Computed values

crystal; case; functional; remark; mole fraction at the temperature giving a vapor pressure of 1 Torr
gaseous TiC10H27N3Si in the saturated vapor over solid Ti2(C6H15NSi)2(NMe2)4 (C6H15NSi has SMILES CC[Si]([N-2])(CC)CC); molecular crystal, space group P21/c, 2 formula units per primitive cell; r²SCAN-D4//rev-vdW-DF2; "the same calculation in rev-vdW-DF2 missed its lab check on differences between like compounds; melting and decomposition are ignored; this method overstates metal-organics' vapor pressures, on average over tenfold"; 5.1e-17